Calculated properties

Calculations on K$_4$GeSiSe$_6$ [P1] with r²SCAN+rVV10 yield a m$_e$* (8° from [001]) of 0.71 m0, an effective electron mass at 18° to the [11−1] direction of 2.6 m0 and an effective electron mass at 5° to the [1−10] direction of 3.4 m0.
With r²SCAN+rVV10, we obtain for C$_{11}$H$_{14}$ClN$_3$O [P2$_1$] a heat of formation of -0.23 eV atom⁻¹.
With r²SCAN+rVV10, we obtain for C6H14CuN2O6 [P21] a G-modulus of 10.8 GPa, an elastic modulus of 27.7 GPa, a transverse contraction ratio of 0.28, a crystallographic density D$_x$ of 1.93 g/cc, an inverse volume compressibility of 20.0 GPa and a universal anisotropy index A^U of 1.0.
With r2SCAN, we obtain for Pt$_2$IrV$_3$ [P4/mmm] an average QTAIM charge of V of 1.14 e, an average QTAIM charge of Ir of -1.21 e and an average QTAIM charge of Pt of -1.11 e.
With r2SCAN, we obtain for Zr2RuIn [P2/m] a zirconium 4d occupation number per atom of 3.0, an occupied Zr 4d band center relative to the Fermi level of -2.32 eV, a ruthenium 4d occupation number per atom of 7.3, an occupied Ru 4d band center relative to the Fermi level of -2.83 eV, an indium 5s occupation number per atom of 1.1 and an occupied In 5s band center relative to the Fermi level of -6.07 eV.
Calculations on In$_2$Au$_5$Cu [Pbam] with r2SCAN yield a DOS at the Fermi level (SOC included) of 0.29 per eV per atom.
Calculations on HoDyCF$_2$ [P3m1] with r2SCAN yield a m$_h$ (∥ ab) of 1.6 m0 and an effective mass of holes in the c direction of 15 m0.
Calculations on NiTl$_2$Cl$_3$F [Immm] with r²SCAN+U shifted to the HSE06 gap yield a refractive index in the long-wavelength limit of 2.02, a clamped-ion dielectric permittivity ε(∞) of 4.09, an index of refraction n for 589 nm light of 2.09, a static electronic birefringence of 0.053, a birefringence Δn at 589 nm of 0.058 and an Abbe number V$_d$ of 21.
Calculations on Sn$_2$P$_3$O$_{10}$ [P2$_1$/m] with r2SCAN yield a tin 5s occupation number per atom of 1.4, an occupied Sn 5s band center relative to the Fermi level of -5.32 eV, a tin 5p occupation number per atom of 1.1, an occupied Sn 5p band center relative to the Fermi level of -5.76 eV, a phosphorus 3p occupation number per atom of 1.0 and an occupied P 3p band center relative to the Fermi level of -7.41 eV.
Calculations on vanadium [Fd-3m] with r2SCAN yield a Fermi-level density of states of 1.53 per eV per atom.
Calculations on Ta$_2$Li$_2$O$_3$F$_6$ [P3$_1$21] with r²SCAN shifted to the HSE06 gap yield a threshold energy for direct absorption of 1 per micrometer of 5.51 eV, a computed E$_{onset}$ − E$_g$ of 0.01 eV, a threshold energy for direct absorption of 10 per micrometer of 5.57 eV, a direct absorption coefficient at 589 nm of 0.00 per μm and an ideal solar cell efficiency for a 0.5 μm thick absorber with direct absorption only of 0.0 %.
Calculations on AsP$_2$O$_7$ [P1] with r²SCAN + spin-orbit coupling yield a spin-orbit-induced spin splitting in the valence band of 0.00 meV and a CB spin splitting of 0.00 meV.
Calculations on Rb2TlAcF8 [P2/m] with HSE06 yield a computed bandgap of 5.13 eV.
With r²SCAN+rVV10, we obtain for Cs3La3UTe8 [R-3m] a net spin moment of 0.13 μB/atom.
With r2SCAN, we obtain for Ti$_2$SrO$_5$ [C2] a hole effective mass along the b axis of 1.8 m0 and an effective mass of holes in the c direction of 13 m0.
With r2SCAN, we obtain for TiTaAu4 [P4/mmm] a DOS at the Fermi level (SOC included) of 0.60 per eV per atom.